DFT results

With LAK ΔSCF on r2SCAN geometries, we obtain for an O atom (neighbours Zn at 1.90 Å (which has 3 O), Ga at 1.93 Å (5 O), In at 2.16 Å (4 O); 2.15 Å from the defect) at an O vacancy (charge +2; the missing O was bonded to 1 In and 3 Zn; nearest metals In at 1.6 Å, Zn at 2.5 Å, Zn at 2.5 Å, Zn at 2.7 Å and Ga at 3.0 Å) in amorphous In-Ga-Zn oxide (In:Ga:Zn = 1:1:4) (remark: not checked against measurements; a learned potential made the glass; without the cell's charged background, about 0.2 eV higher per unit of positive charge) an O 1s core-level shift (CLS) from the mean O binding energy in the pristine film of 0.36 eV. Calculations on an O atom (neighbours Ga at 1.84 Å (which has 3 O), Ga at 1.89 Å (4 O), Ga at 2.04 Å (6 O); 2.95 Å from the defect) at an O vacancy holding one H (charge +1; as H on metal; the missing O was bonded to 1 In and 2 Ga; nearest metals Ga at 1.7 Å, In at 2.0 Å, Ga at 2.8 Å, Ga at 2.9 Å and Ga at 3.3 Å) in non-crystalline In–Ga–Zn oxide with [In]:[Ga]:[Zn] = 2:3:1 with LAK ΔSCF on r2SCAN geometries (remark: not checked against measurements; a learned potential made the glass; without the cell's charged background, about 0.2 eV higher per unit of positive charge) yield an O 1s core-level shift (CLS) from the mean O binding energy in the pristine film of 0.09 eV. With PBEsol ΔSCF on r2SCAN geometries, we obtain for an O atom (bonded to 3 Hf at 2.04 to 2.11 Å; 2.5 Å from the defect's centre; 4.0 Å into the monoclinic HfO2(010) from the electrode's outer plane) at F on O's site (1.6 Å into the monoclinic HfO2(010) from the electrode's outer plane) in a stack of monoclinic HfO2(010) between TiN(001) electrodes with 7.5 more O per nm² (remark: atoms' shifts narrowly missed their lab check; one small model of the interface) an E_B(O 1s, with defect) − E_B(O 1s, same atom without defect) of 0.19 eV, an initial-state contribution to the O 1s core-level shift relative to the same atom without the defect of 0.16 eV and a ΔE_B^final(O 1s), screening term only, vs. the same atom without the defect of 0.03 eV. Calculations on an O atom (bonded to 2 Si at 1.69 to 1.70 Å and 1 Hf at 2.33 Å; 0.6 Å into the amorphous SiO2 from the interface) in a stack of m-phase HfO₂(001) on an amorphous SiO₂ layer with HSE06 ΔSCF (remark: atoms' shifts narrowly missed their lab check; one small model of the interface; includes this model's interface dipole) yield an O 1s photoemission peak shift on the binding-energy scale, measured from the mean position inside the monoclinic-phase HfO₂ of 2.11 eV. Calculations on an O atom (bonded to 2 Al at 1.79 to 1.92 Å and 1 Zr at 2.22 Å; 1.0 Å into the amorphous Al2O3 from the interface) in a stack of (100)-oriented orthorhombic Hf₀.₅Zr₀.₅O₂ on amorphous Al₂O₃ with PBEsol ΔSCF on HSE06 geometries (remark: atoms' shifts narrowly missed their lab check; one small model of the interface; the alloy is an ordered stand-in; includes this model's interface dipole) yield an O 1s binding energy shift with respect to the average peak position within the orthorhombic Hf₀.₅Zr₀.₅O₂ of 0.08 eV, an initial-state part of the O 1s shift (relative to the mean line inside the orthorhombic Hf0.5Zr0.5O2) of -0.46 eV and a final-state (screening) part of the O 1s shift (relative to the mean line inside the orthorhombic Hf0.5Zr0.5O2) of 0.54 eV. Calculations on an O atom (bonded to 1 N at 1.54 Å and 2 Al at 1.79 to 1.80 Å; bonded to the added N; 4.3 Å into the amorphous Al2O3 from the interface) at an O vacancy with added N (charge +1; 5.2 Å into the amorphous Al2O3 from the interface) in a stack of all-amorphous Al₂O₃-on-In₃GaZn₂O₈ stack with r2SCAN ΔSCF on HSE06 geometries (remark: atoms' shifts narrowly missed their lab check; one small model of the interface; includes a wider rearrangement of the stack; includes this model's interface dipole) yield a ΔE_B(O 1s) referenced to the average line position inside the a-In₃GaZn₂O₈ layer without the defect of 2.27 eV. Calculations on an O atom (bonded to 2 Si at 1.62 to 1.71 Å with an angle of 148°; 1.7 Å from the defect's centre; at the Si/SiO2 interface at the channel's lower face) at a Si dangling bond (backed by two Si and one O) (charge -1; at the Si/SiO2 interface at the channel's lower face) in a stack of HfO₂/nitrided SiO₂ bilayer on a (001)-oriented silicon substrate with PBEsol ΔSCF on HSE06 geometries (remark: atoms' shifts narrowly missed their lab check; one small model of the interface) yield an O 1s XPS chemical shift from the mean line inside the amorphous SiO₂ on the top face of the channel in the defect-free stack of -1.79 eV, an initial-state part of the O 1s shift (relative to the mean line inside the amorphous SiO2 on the channel's upper face without the defect) of -0.66 eV and a final-state (screening) part of the O 1s shift (relative to the mean line inside the amorphous SiO2 on the channel's upper face without the defect) of -1.13 eV. With HSE06 ΔSCF on r2SCAN geometries, we obtain for an O atom (neighbours Ga at 2.01 Å (which has 5 O), In at 2.11 Å (5 O), In at 2.17 Å (6 O); 2.05 Å from the defect) at an O vacancy (charge +2; the missing O was bonded to 3 In and 1 Ga; nearest metals In at 2.0 Å, In at 2.2 Å, Ga at 2.8 Å, In at 2.8 Å and In at 3.5 Å) in amorphous InGaZnO4 (cooled at 270 K/ps) (remark: not checked against measurements; a learned potential made the glass; the structure isn't a minimum in HSE06; includes a lasting rearrangement of the glass; without the cell's charged background, about 0.2 eV higher per unit of positive charge) an O 1s core-level shift (CLS) from the mean O binding energy in the pristine film of -0.14 eV. With r2SCAN ΔSCF, we obtain for an O atom (neighbours Zn at 1.97 Å (which has 5 O), In at 2.04 Å (6 O), In at 2.15 Å (5 O), Zn at 2.41 Å (5 O)) in amorphous In-Ga-Zn oxide (In:Ga:Zn = 5:1:6) (defect-free, quenched sample 4) (remark: not checked against measurements; a learned potential made the glass) an O 1s core-level shift (CLS) from the mean O binding energy in the pristine film of -0.02 eV. Calculations on an O atom (bonded to 1 H at 0.97 Å, 2 Hf at 2.21 to 2.26 Å and 1 Zr at 2.39 Å; bonded to the added H; 3.2 Å into the orthorhombic Hf0.5Zr0.5O2 from the interface) at interstitial H (charge +1; 4.0 Å into the orthorhombic Hf0.5Zr0.5O2 from the interface) in a stack of orthorhombic Hf0.5Zr0.5O2(100) on amorphous SiO2 with r2SCAN ΔSCF on HSE06 geometries (remark: atoms' shifts narrowly missed their lab check; one small model of the interface; the alloy is an ordered stand-in) yield an E_B(O 1s, with defect) − E_B(O 1s, same atom without defect) of 2.15 eV. Calculations on an O atom (bonded to C and Hf, and to Hf of the surface; one of 2 alike) of intact adsorbed Hf(OMe)4 on hydroxylated monoclinic HfO₂ (-111) facet with 2.3 terminal OH and 2.3 μ-OH groups per nm² (adsorbed at a surface density of 0.76 × 10¹⁴ per cm²) with HSE06 ΔSCF on r2SCAN+rVV10 geometries (remark: not checked against measurements; a bond of the surface opens) yield a ΔBE(O 1s) vs. O bonded to C and Hf in Hf(OMe)4(g) of -0.38 eV. Calculations on an O atom (bonded to 2 Si at 1.61 Å with an angle of 155°; 6.7 Å into the amorphous SiO2 from the interface) in a stack of m-phase ZrO₂(001) on an amorphous SiO₂ layer with r2SCAN ΔSCF on HSE06 geometries (remark: atoms' shifts narrowly missed their lab check; one small model of the interface; includes this model's interface dipole) yield an O 1s photoemission peak shift on the binding-energy scale, measured from the mean position inside the monoclinic-phase ZrO₂ of 2.09 eV. Calculations on an O atom (bonded to 1 C at 1.48 Å and 1 Si at 1.69 Å with an angle of 120°; 5.1 Å from the defect's centre; 0.6 Å into the amorphous SiO2 from the interface at the C face (000-1) of 4H-SiC) at an O vacancy (charge 0; 1.7 Å into the amorphous SiO2 from the interface at the C face (000-1) of 4H-SiC) in a stack of SiO2 on the polar faces of 4H-SiC with PBEsol ΔSCF on HSE06 geometries (remark: atoms' shifts narrowly missed their lab check; one small model of the interface) yield a ΔE_B(O 1s) referenced to the average line position inside the a-SiO₂ layer without the defect of -0.53 eV, an O 1s initial-state shift with respect to the average binding energy in the interior of the amorphous SiO₂ without the defect of 0.72 eV and an O 1s final-state shift, referenced to the mean peak position in the interior of the pristine amorphous SiO₂ of -1.25 eV. Calculations on an O atom (bonded to 2 Hf at 1.97 Å with an angle of 157°; 3.2 Å from the defect's centre; 4.5 Å into the amorphous HfO2 from the electrode's outer plane) at Al on Hf's site (2.4 Å into the amorphous HfO2 from the electrode's outer plane) in a stack of amorphous HfO2 and amorphous SiO2 between TiN(001) electrodes with 1.7 more O per nm² with LAK ΔSCF on r2SCAN geometries (remark: atoms' shifts narrowly missed their lab check; one small model of the interface; includes a wider rearrangement of the stack; the shift's zero is unsure by a few tenths of an eV) yield an O 1s XPS peak shift toward higher binding energy relative to the mean line of defect-free a-HfO₂ at 3–5.5 Å from the metal of -1.12 eV. Calculations on an O atom (neighbours Zn at 1.95 Å (which has 4 O), In at 2.06 Å (6 O), In at 2.08 Å (5 O)) in amorphous In-Ga-Zn oxide (In:Ga:Zn = 3:1:2) (defect-free, quenched sample 7) with HSE06 ΔSCF on r2SCAN geometries (remark: not checked against measurements; a learned potential made the glass) yield an O 1s core-level shift (CLS) from the mean O binding energy in the pristine film of -0.38 eV. With HSE06 ΔSCF on r2SCAN+rVV10 geometries, we obtain for an O atom (in C5H7O2; bonded to C, and to 2 Zr of the surface) of reacted acetylacetone (enol) (split into C5H7O2 (on Zr) and H (on O)) on hydroxylated monoclinic ZrO2(-111), with 4.5 bridging OH per nm² (coverage 0.75 per nm²) (remark: not checked against measurements; other products may be lower) a ΔBE(O 1s) relative to gas-phase acacH (O bonded to C) of -0.77 eV. With PBEsol ΔSCF on r2SCAN+rVV10 geometries, we obtain for an O atom (bonded to C, and to 2 Al of the surface) of intact adsorbed acetone on clean NiAl(110) (adsorbed at a surface density of 1.08 × 10¹⁴ per cm²) (remark: not checked against measurements) a core-level O 1s binding-energy shift (relative to O bonded to C in gaseous acetone, after adding the adsorbate-free surface's work function) of -1.71 eV. Calculations on an O atom (neighbours Ga at 1.84 Å (which has 4 O), Zn at 1.95 Å (4 O), In at 2.19 Å (6 O); 3.5 Å from the defect) at an O vacancy holding one H (charge -1; as H on metal; the missing O was bonded to 1 In, 1 Ga and 2 Zn; nearest metals In at 1.9 Å, Ga at 1.9 Å, Zn at 2.4 Å, Zn at 2.4 Å and Zn at 3.4 Å) in non-crystalline In–Ga–Zn oxide with [In]:[Ga]:[Zn] = 2:1:3 with LAK ΔSCF on r2SCAN geometries (remark: not checked against measurements; a learned potential made the glass; it may ionize in a larger cell; metals trap two of the electrons, and in HSE06 such forms are almost never as stable as charge +1; without the cell's charged background, about 0.2 eV higher per unit of positive charge) yield an O 1s core-level shift (CLS) from the mean O binding energy in the pristine film of -0.07 eV. Calculations on an O atom (bonded to 2 Si at 1.70 Å and 1 Ta at 2.72 Å; 2.6 Å into the amorphous SiO2 from the electrode's outer plane) in a stack of amorphous SiO2 between TaN(001) electrodes with 4.0 more O per nm² with LAK ΔSCF on r2SCAN geometries (remark: atoms' shifts narrowly missed their lab check; one small model of the interface; the shift's zero is unsure by a few tenths of an eV) yield a core-level shift (CLS) of O 1s from its mean binding energy in amorphous SiO₂ between 3 and 5.5 Å from the metal of 0.34 eV. Calculations on an O atom (neighbours Ga at 1.91 Å (which has 5 O), Ga at 1.93 Å (4 O), In at 2.21 Å (6 O), In at 2.35 Å (5 O); 2.06 Å from the defect) at an O vacancy (charge +2; the missing O was bonded to 1 In and 2 Ga; nearest metals In at 1.9 Å, Ga at 2.0 Å, Ga at 2.1 Å, In at 3.3 Å and In at 3.4 Å) in amorphous In-Ga oxide (In:Ga = 1:2) with r2SCAN ΔSCF (remark: not checked against measurements; a learned potential made the glass; includes a lasting rearrangement of the glass; without the cell's charged background, about 0.2 eV higher per unit of positive charge) yield an O 1s core-level shift (CLS) from the mean O binding energy in the pristine film of 0.85 eV. Calculations on an O atom (bonded to 1 H at 0.97 Å and 2 Hf at 2.10 to 2.17 Å; bonded to the added H; 1.1 Å into the amorphous HfO2 from the interface) at interstitial H (charge +1; 0.2 Å into the amorphous HfO2 from the interface) in a stack of amorphous HfO2 on monolayer MoS2 with r2SCAN ΔSCF on HSE06+D3(BJ) geometries (remark: atoms' shifts narrowly missed their lab check; one small model of the interface) yield a ΔE_B(O 1s) referenced to the average line position inside the a-HfO₂ layer without the defect of 1.62 eV. With PBEsol ΔSCF on HSE06 geometries, we obtain for an O atom (bonded to 2 Si at 1.61 Å with an angle of 145°; 3.5 Å from the defect's centre; 5.0 Å into the amorphous SiO2 from the interface) at an O vacancy (charge 0; 3.4 Å into the amorphous SiO2 from the interface) in a stack of SiO2 on Si(110) (remark: atoms' shifts narrowly missed their lab check; one small model of the interface) an E_B(O 1s, with defect) − E_B(O 1s, same atom without defect) of -0.10 eV, an initial-state contribution to the O 1s core-level shift relative to the same atom without the defect of -0.10 eV and a ΔE_B^final(O 1s), screening term only, vs. the same atom without the defect of 0.00 eV. Calculations on an O atom (of a hydroxyl; neighbours Zn at 2.07 Å (which has 4 O), Zn at 2.13 Å (4 O), Zn at 2.24 Å (4 O); H at 0.988 Å; 0.99 Å from the defect) at interstitial H (charge -1; as a hydroxyl; nearest metals Zn at 2.2 Å, Zn at 2.4 Å, Zn at 2.4 Å, Zn at 2.4 Å and Zn at 2.4 Å) in amorphous In-Zn oxide (In:Zn = 1:3) with LAK ΔSCF on r2SCAN geometries (remark: a learned potential made the glass; it may ionize in a larger cell; metals trap two of the electrons, and in HSE06 such forms are almost never as stable as charge +1; without the cell's charged background, about 0.2 eV higher per unit of positive charge) yield an O 1s core-level shift (CLS) from the mean O binding energy in the pristine film of 1.08 eV. Calculations on an O atom (bonded to H and C, and to Al of the surface) of intact adsorbed tBuOH on OH-terminated amorphous Al₂O₃ (7.2 OH nm⁻²) (adsorbed at a surface density of 0.90 × 10¹⁴ per cm²) with PBEsol ΔSCF on r2SCAN+rVV10 geometries (remark: not checked against measurements; one small patch, and a learned potential made the glass; the surface is metastable, as it has a lower form) yield a core-level O 1s binding-energy shift (relative to O bonded to H and C in gaseous tBuOH) of 0.90 eV.